At the DD-PBE0 on HSE06 geometries level, a vanadium-for-Ga substitution in monoclinic indium gallium zinc oxide [P2/m] (Ga and Zn ordered in rows, charge +1, spin 1/2, about Cs symmetry, nucleus: V with 5 O at 1.71 to 2.12 Å, part of the defect and with the most spin) (remark: transition-metal guests' couplings missed their lab check; the orbital term is left out, and may be large) shows an isotropic ⁵¹V hyperfine coupling a of -121 MHz and an axial ⁵¹V hyperfine coupling b (A∥ = a + 2b) of -111 MHz.